DFT results

With B3LYP-D4/C-PCM with no outer waters, we obtain for [Cu(C3H5O3)(H2O)2] in aqueous solution (distorted T-shaped, singlet, ligand bound by 1 carboxyl O, protonated at alcohol O; ligand, in any protonation state: L-lactate) a d(Cu–O_carboxyl) of 1.917 Å, a shortest Cu–OH2 bond length of 1.966 Å and a max. copper–water bond length r(Cu–Ow) of 2.366 Å.